Computed values

* H_i near the SiO2/4H-SiC(11-20) interface, distance to interface 1 = 1.8 Å, in a-SiO2, CN(O) = 1 at q = +1, CN(O) = 1 at q = -1: r²SCAN (remark: one site in one model; a metastable level in HSE06; its rebonding leaves an atom further out short of a bond; the defect moves or rebonds away from this site; the H stays a proton, with its electrons on the stack's own atoms; its depth differs with its charge; the same calculation in HSE06 missed its lab check) (+1/0) charge transition level above the VBM of 4H-SiC 1.67 eV